Simulation summary

r2SCAN with HSE06 band edges gives an O vacancy (V_O) in magnesium niobate [Pbcn] (on the 8d position, fractional coordinates 0.08, 0.12, 0.59) (remark: further charges may be stable) a charge-state transition level (2+/+) under the CBM of 1.47 eV. r2SCAN with HSE06 band edges predicts that interstitial Ni in rhombohedral BaTiO3 [R3m] (remark: further charges may be stable) has a charge-state transition level (+/0) under the CBM of 0.05 eV. r2SCAN with HSE06 band edges predicts that a native vanadium interstitial in monoclinic lanthanum vanadate has a charge-state transition level (0/-) under the CBM of 0.73 eV. r2SCAN with HSE06 band edges predicts that vanadium substituting for Sr in Ba₄SrO₅ [I4/m] (remark: further charges may be stable) has a charge-state transition level (2+/+) under the CBM of 0.05 eV. DFT-HSE06 gives a Nb-on-Sc antisite (Nb_Sc) in Sc₁₁Nb₃O₂₄ [P1] (Wyckoff position 1a (0.18, 0.36, 0.88)) (remark: further charges may be stable) a charge-state transition level (+/0) under the CBM of 0.87 eV. r2SCAN with HSE06 band edges predicts that Nb substituting for Sn (Nb_Sn) in BiSnSbO₆ [P3̄1c] has a charge-state transition level (+/0) under the CBM of 0.88 eV. r2SCAN with HSE06 band edges gives a Ta-on-In antisite (Ta_In) in double perovskite barium indium tantalate (remark: further charges may be stable) a charge-state transition level (3-/4-) under the CBM of 0.34 eV. r2SCAN with HSE06 band edges predicts that a native S interstitial (Sᵢ) in Dy₂OS₂ [P2₁/c] (remark: further charges may be stable; 4f levels left out) has a charge-state transition level (0/2-) under the CBM of 1.14 eV. r2SCAN with HSE06 band edges gives Pr substituting for Sr (Pr_Sr) in Sr₂GaNbO₆ [I4/m] (remark: further charges may be stable; 4f levels left out) a charge-state transition level (+/0) under the CBM of 0.64 eV. DFT-HSE06 predicts that F vacancy in BaZrF6 [Cmme] (site 16o at 0.19 0.13 0.75) has a charge-state transition level (0/-) under the CBM of 0.29 eV. DD-RSH-CAM predicts that an interstitial H atom (Hᵢ) in Ti₃O₃N₂ [Cm] has a charge-state transition level (+/0) under the CBM of 0.47 eV. r2SCAN with HSE06 band edges gives an O vacancy (V_O) in 1:2 ordered perovskite barium magnesium niobate (site multiplicity 6, Wyckoff letter i, coordinates 0.17, 0.83, 0.67) (remark: further charges may be stable) a charge-state transition level (2+/+) under the CBM of 0.65 eV. r2SCAN+rVV10 with HSE06 band edges predicts that Eu substituting for Sn (Eu_Sn) in Cs₂Sn(NH₂)₆ [P3̄] has a charge-state transition level (-/2-) under the CBM of 0.10 eV. r2SCAN with HSE06 band edges gives Cl substituting for O (Cl_O) in scandium niobate [Pnc2] (4c site (0.19, 0.21, 0.29)) (remark: further charges may be stable) a charge-state transition level (+/0) under the CBM of 0.74 eV. r2SCAN with HSE06 band edges predicts that W substituting for Ga (W_Ga) in indium gallium zinc oxide [R3m] (remark: further charges may be stable) has a charge-state transition level (3+/2+) under the CBM of 0.74 eV. DD-RSH-CAM predicts that an O vacancy (V_O) in Ba₂HfTiO₆ [P4mm] (Wyckoff position 1b at (0.5, 0.5, 0.96)) (remark: further charges may be stable) has a charge-state transition level (2+/+) under the CBM of 1.21 eV. r2SCAN with HSE06 band edges predicts that a native O interstitial (Oᵢ) in PbTi₂O₆ [C2/m] has a charge-state transition level (+/0) under the CBM of 0.34 eV. DD-RSH-CAM predicts that N substituting for Sb (N_Sb) in Ti₂Pd₂AlSb [I4̄2d] has a charge-state transition level (0/-) under the CBM of 0.21 eV. r2SCAN with HSE06 band edges predicts that Eu substituting for Pb (Eu_Pb) in Pb₂B₂O₅ [P1] (Wyckoff position 1a (0.66, 0.47, 0.66)) has a charge-state transition level (0/-) under the CBM of 0.09 eV. r2SCAN with HSE06 band edges predicts that N substituting for O (N_O) in barium aluminum niobate [Fm3̄m] has a charge-state transition level (0/-) under the CBM of 2.76 eV. r2SCAN+rVV10 with HSE06 band edges predicts that a native Ca interstitial (Caᵢ) in Ca₅MgTe₆ [C2/m] (remark: further charges may be stable) has a charge-state transition level (2+/+) under the CBM of 0.14 eV. r2SCAN with HSE06 band edges predicts that Sc on Al's site in ScAl3N4 [Cm] (site 2a at 0.75 0 0.42) has a charge-state transition level (0/-) under the CBM of 0.05 eV. r2SCAN with HSE06 band edges gives an O vacancy (V_O) in MgHf₂O₅ [Cmcm] (site (0, 0.05, 0.11), multiplicity 8, Wyckoff letter f) (remark: further charges may be stable) a charge-state transition level (-/2-) under the CBM of 0.50 eV. r2SCAN with HSE06 band edges predicts that Ta substituting for Hf (Ta_Hf) in Ba₃HfF₁₀ [Cmcm] has a charge-state transition level (0/-) under the CBM of 0.50 eV.